Simulation summary

When the dication [Pt(C2H8N2)2]²⁺ in water (square planar, singlet, ligand bound by 4 amine N; ligand, in any protonation state: ethylenediamine) is calculated with ωB97M-V/SMD//B3LYP-D4 with no outer waters, the intrinsic atomic orbital charge on Pt is 0.72 e, the mean intrinsic atomic orbital charge per ethylenediamine ligand is 0.64 e and the intrinsic atomic orbital charge on the most positive H is 0.351 e.

We ran ωB97M-V/SMD//B3LYP-D4 with no outer waters on [Pt(C3H2O4)2]2− in water (square planar, singlet, ligand bound by 4 carboxyl O; ligand, in any protonation state: malonate) and found that its intrinsic atomic orbital charge on Pt is 0.87 e and its mean intrinsic atomic orbital charge per malonate ligand is -1.44 e.